r2SCAN+U predicts that Sr$_{2}$La$_{2}$Mn$_{4}$O$_{11}$ (space group I4/mmm, no. 139) has a nearest neighbours (Mn–O) of 1.83 Å, a nearest neighbours (Sr–O) of 2.73 Å and a nearest neighbours (La–O) of 2.74 Å.

r2SCAN+rVV10 gives Rb$_{3}$Bi$_{2}$PuTe$_{6}$ (space group C2/m, no. 12) a nearest neighbours (Bi–Te) of 3.16 Å, a nearest neighbours (Pu–Te) of 3.16 Å and a nearest neighbours (Rb–Te) of 3.62 Å.

r2SCAN+rVV10 gives LiPtI$_{4}$ (space group P2$_{1}$/c, no. 14) a nearest neighbours (Pt–I) of 2.67 Å and a nearest neighbours (Li–I) of 2.87 Å.

r²SCAN predicts that Cs$_{3}$TlV$_{2}$O$_{8}$ (space group P$\bar{3}$m1, no. 164) has a nearest neighbours (V–O) of 1.66 Å, a nearest neighbours (Tl–O) of 2.26 Å and a nearest neighbours (Cs–O) of 2.93 Å.

r²SCAN predicts that SrIn$_{8}$ (space group I4/mmm, no. 139) has a nearest neighbours (In–In) of 3.13 Å and a nearest neighbours (Sr–In) of 3.47 Å.

r²SCAN predicts that La$_{6}$RhIr$_{2}$Pd (space group R3, no. 146) has a nearest neighbours (La–Rh) of 2.87 Å, a nearest neighbours (La–Ir) of 2.92 Å and a nearest neighbours (La–Pd) of 2.97 Å.

r2SCAN+U gives Rb$_{2}$CuCr$_{4}$O$_{14}$·2H$_{2}$O (space group P$\bar{1}$, no. 2) a nearest neighbours (O–H) of 0.98 Å, a nearest neighbours (Cr–O) of 1.59 Å, a nearest neighbours (Cu–O) of 1.94 Å and a nearest neighbours (Rb–O) of 2.85 Å.

r²SCAN predicts that La$_{4}$PdZn (space group F$\bar{4}$3m, no. 216) has a nearest neighbours (La–Pd) of 2.98 Å, a nearest neighbours (Zn–Zn) of 3.02 Å and a nearest neighbours (La–Zn) of 3.46 Å.